Calculated properties

Calculations on monoclinic ZnGa$_4$SnSi$_3$O$_{15}$ (space group P2$_1$/m) with DFT-HSE06 yield a calculated E$_g$^dir of 4.08 eV, a calculated band gap with SOC of 4.07 eV, a density of 4.59 g/cm3 and an energy relative to competing phases of 73 meV atom⁻¹.
With DFT-HSE06, we obtain for tetragonal BeCdGe$_2$P$_4$ (space group I-4) a calculated E$_g$^dir of 2.01 eV, a density of 4.08 g/cm3 and an energy relative to competing phases of 46 meV atom⁻¹.